Calculations on the gas-phase dissociative electron attachment e⁻ + GeCl3(dmp) → GeCl3⁻ + dmp (dmp: 3-dimethylaminopropyl) with PBE0-D3(BJ)//ωB97X-D3(BJ) (remark: not checked against measurements) yield a thermodynamic threshold (T = 0 K) of -0.47 eV.
Calculations on a B atom (in BCl2; bonded to 2 Cl, and to 2 Ir of the surface) of the adsorbed product of the step BCl3 → BCl2* + Cl* on clean Ir(111) (adsorption density 0.98 nm⁻²) with r2SCAN on r2SCAN+rVV10 geometries (remark: the product may have lower forms) yield a ground-state partial charge on B from Bader analysis of 1.22 e, a Bader charge on core-ionised B, counting the hole's positive charge of 0.05 e and a Bader electrons gained by the adsorbate upon core-hole creation (overestimates the charge transfer) of 1.38.
Calculations on the reaction 1/2 Cl2(g) → Cl(surface) on Cl adsorbed on clean Ge(100)-p(2×2) with tilted dimers, 4.7 atoms/nm² (cell area 1.28 nm²) with HSE06//r2SCAN+rVV10 (remark: r2SCAN+rVV10 missed its lab check on metals) yield an average reaction energy from zero to this coverage of -2.06 eV and a mean ΔE_rxn from 3.1 nm⁻² up to this coverage of -2.02 eV.
Calculations on an O atom (bonded to 1 In and 3 Zn; 3.09 Å from the defect) at an O vacancy holding one H (charge +1; as H on metal; the missing O was bonded to 1 In and 3 Zn; nearest metals Zn at 1.7 Å, In at 2.1 Å, Zn at 2.2 Å, Zn at 2.5 Å and Zn at 3.1 Å) in amorphous In-Zn-O with In:Zn = 1:3 with r2SCAN (remark: not checked against measurements; a learned potential made the glass; without the cell's charged background, about 0.2 eV higher per unit of positive charge; with the core hole its sign may differ) yield an initial-state O 1s core-level binding energy shift relative to the O average in the defect-free film of 0.44 eV and an initial-state O 1s core-level shift (CLS) from the same atom's binding energy in the pristine structure of 0.25 eV.